Interstitial H next to interstitial H in alpha-quartz SiO2 (P3221) (charge -1, spin 1/2, about C2 symmetry, nucleus: Si with 2 H at 1.63 Å and 4 O at 1.68 to 1.73 Å, 1.63 Å from the atom with the most spin) was studied in PBEsol on HSE06 geometries (remark: this charge is never the stable one; the isotropic part lacks core polarization), where its A_iso(²⁹Si) equals 35.2 MHz and its A_dip(²⁹Si) (A∥ = A_iso + 2A_dip) equals -12.5 MHz.